SiTeO4 [P2_1/m] by r²SCAN -> net magnetization 0.00 Bohr magnetons per atom
Li6ZnSi3Te2Se8 [C2] by derived from HSE06, and from the study of doping limits (r²SCAN+rVV10, against HSE06's band edges) -> separation of the n-type and p-type Fermi-level pinning energies 0.58 eV